Calculated properties

## CrNbS4 (P-6m2)
r2SCAN meta-GGA results
remark: doubtful: a missing or small moment may come from starting with too little spin, or none
density of states within about 0.4 eV of the Fermi level: 0.465 states/eV per atom

## HfZrC2 (P4/mmm), neutral Zr-on-Hf antisite, 32-atom cell
DFT (PBE) results
density of states within about 0.4 eV of the Fermi level: 0.150 states/eV per atom

## Ru2Ir2CuAl3 (I-4m2, No. 119)
WC results
density of states within about 0.4 eV of the Fermi level: 0.729 states/eV per atom

## Heusler Ni2MnSb, Li replacing Ni, 6.25% Li
DFT (PBE) results
density of states within about 0.4 eV of the Fermi level: 0.554 states/eV per atom
spin polarisation near the Fermi level: -11.64 %
net spin moment of the cell: 31.71 μB
largest spin moment on one atom: 3.618 μB

## CoNi3Si8 (Cmmm)
AM05 results
density of states within about 0.4 eV of the Fermi level: 0.193 states/eV per atom

## KMo2AgC2 (P-6m2, No. 187), neutral missing Mo atom, 24-atom cell
DFT-LDA results
density of states within about 0.4 eV of the Fermi level: 0.582 states/eV per atom

## Ag2NiSn (P4/nmm, No. 129), Cd replacing Ag (13-fold site), 12.5% Cd
DFT-LDA results
density of states within about 0.4 eV of the Fermi level: 0.462 states/eV per atom

## TiHfCN (P4/mmm), Zr substituting for Hf, under +0.5% of biaxial strain in the (001) plane (on the ordered crystal's own axes), 25% Zr
DFT (PBEsol) results
density of states within about 0.4 eV of the Fermi level: 0.288 states/eV per atom

## chromium monocarbide (Fm-3m, No. 225), Nb replacing Cr, 1 in 16
r2SCAN meta-GGA results
density of states within about 0.4 eV of the Fermi level: 0.438 states/eV per atom
spin polarisation near the Fermi level: 64.29 %
net spin moment of the cell: 28.79 μB
largest spin moment on one atom: 2.238 μB

## HfTiV2O8 (C222, No. 21)
DFT (PBE) results
density of states within about 0.4 eV of the Fermi level: 0.420 states/eV per atom
spin polarisation near the Fermi level: 94.44 %
largest spin moment on one atom: 0.962 μB

## ordered Ta0.25Nb0.75N (Fmm2, No. 42), B replacing N (next to 4 Nb and 2 Ta), 12.5% B
DFT (PBEsol) results
density of states within about 0.4 eV of the Fermi level: 0.340 states/eV per atom

## HfTi2N3 (P-3m1, No. 164), O replacing N (site 1 of 4), 16.7% O
DFT (PBE) results
density of states within about 0.4 eV of the Fermi level: 0.414 states/eV per atom

## Zr3CN (R3c, No. 161), S replacing C, 1 in 6
DFT (PBE) results
density of states within about 0.4 eV of the Fermi level: 0.575 states/eV per atom

## B2 TiRu, neutral antisite Ti on the Ru sublattice, 32-atom cell
DFT (PBEsol) results
density of states within about 0.4 eV of the Fermi level: 0.475 states/eV per atom

## C15 YNi2
vdW-DF-C09 results
density of states within about 0.4 eV of the Fermi level: 0.641 states/eV per atom

## HfTiSi4 (F222)
optB88-vdW results
density of states within about 0.4 eV of the Fermi level: 0.348 states/eV per atom

## In2AlAsSb2 (P3m1, No. 156), Sn replacing Sb (next to 1 Al and 3 In), 1 in 8
r2SCAN meta-GGA results
density of states within about 0.4 eV of the Fermi level: 0.124 states/eV per atom

## FeCoB2 (I-4m2, No. 119)
r2SCAN meta-GGA results
density of states within about 0.4 eV of the Fermi level: 0.401 states/eV per atom
spin polarisation near the Fermi level: -31.21 %
largest spin moment on one atom: 1.852 μB

## TaNbW2S8 (P1, No. 1)
PBE+D3(BJ) results
remark: doubtful
density of states within about 0.4 eV of the Fermi level: 0.408 states/eV per atom

## SrPtAs (P63/mmc, No. 194), Ca replacing Sr, 25% Ca
r2SCAN meta-GGA results
remark: doubtful
density of states within about 0.4 eV of the Fermi level: 0.517 states/eV per atom

## Zr2AlN (P63/mmc, No. 194), Sn replacing Al, 1 in 8
DFT-LDA results
density of states within about 0.4 eV of the Fermi level: 0.369 states/eV per atom

## AgSb (P4/mmm, No. 123)
r2SCAN meta-GGA results
density of states within about 0.4 eV of the Fermi level: 0.390 states/eV per atom

## SrPd2As2 (P2/m), Zn substituting for Pd, 1 in 12
r2SCAN meta-GGA results
density of states within about 0.4 eV of the Fermi level: 0.310 states/eV per atom

## VSiC2 (R3m, No. 160), Fe replacing vanadium, 1 in 7
r2SCAN meta-GGA results
density of states within about 0.4 eV of the Fermi level: 0.365 states/eV per atom
spin polarisation near the Fermi level: -24.54 %
net spin moment of the cell: 1.856 μB
largest spin moment on one atom: 2.798 μB